HSEsol run on Pd4As [P-42_1c], (001)-oriented surface, 8.5 Å film finished: average DOS within approximately ±0.2 eV of the Fermi level = 0.398 states/eV per atom
PBEsol run on Al6RhGe2 [P-62m], (10-10)-oriented surface, 5.8 Å film finished: average DOS within approximately ±0.2 eV of the Fermi level = 0.420 states/eV per atom
LDA run on Ni2Y2Te [P-6m2], (11-20)-oriented surface, 4.0 Å film finished: average DOS within approximately ±0.2 eV of the Fermi level = 0.728 states/eV per atom
PBEsol run on YSc2Pd3 [P4/mmm], (110) surface, 9.4 Å film finished: average DOS within approximately ±0.2 eV of the Fermi level = 0.610 states/eV per atom
r2SCAN run on LaPdGeP [P4/nmm], (100) surface, 6.2 Å film finished: average DOS within approximately ±0.2 eV of the Fermi level = 0.533 states/eV per atom
v2-sregTM run on TiAl3, (111) film, about 9 Å thick, with Pt for the outermost Al finished: average DOS within approximately ±0.2 eV of the Fermi level = 0.678 states/eV per atom
LDA run on VBa2O4 [I4/mmm], (001)-oriented surface, 13.3 Å film finished: average DOS within approximately ±0.2 eV of the Fermi level = 0.413 states/eV per atom, near-EF spin polarization = 81.46 %, maximum spin magnetic moment on a single atom = 0.621 Bohr magnetons
PBEsol run on FeCu2Al4 [R-3m], (0001) surface, 6.6 Å film finished: average DOS within approximately ±0.2 eV of the Fermi level = 0.447 states/eV per atom, near-EF spin polarization = 16.00 %, maximum spin magnetic moment on a single atom = 0.585 Bohr magnetons
optB88-vdW run on CoRh4V4 [I4/mmm] finished: average DOS within approximately ±0.2 eV of the Fermi level = 1.048 states/eV per atom
r2SCAN run on NiCuO2, thin (100)-oriented layer, about 7 Å thick (on the ordered crystal's own axes) finished: average DOS within approximately ±0.2 eV of the Fermi level = 0.247 states/eV per atom, near-EF spin polarization = -33.76 %, maximum spin magnetic moment on a single atom = 1.516 Bohr magnetons
PBEsol run on MgCaBa6 [I4/mmm] finished: average DOS within approximately ±0.2 eV of the Fermi level = 1.542 states/eV per atom, Hill shear modulus = 5.57 GPa, Young's modulus (Voigt–Reuss–Hill average) = 14.00 GPa, elastic stiffness constant C11 = 21.38 GPa, elastic stiffness constant C12 = 1.37 GPa, elastic stiffness constant C13 = 8.79 GPa
HSE06 run on LaPt4Zn2Al [R-3m], (10-10) surface, 3.7 Å film finished: average DOS within approximately ±0.2 eV of the Fermi level = 0.248 states/eV per atom